Computed values

| Compound | Space group | System | Method | Result |
|---|---|---|---|---|
| K2NaBi | P63/mmc | - | hybrid DFT (HSE06) | mean atomic volume 39.8 Å³/atom |
| Ni2ZrSi2 | #139 | +1% biaxial strain parallel to (001) | TM | average DOS within approximately ±0.2 eV of the Fermi level 0.560 states/eV per atom; strain energy 1.692 meV/atom; ⟨σ_∥⟩ (tension positive) 2.388 GPa |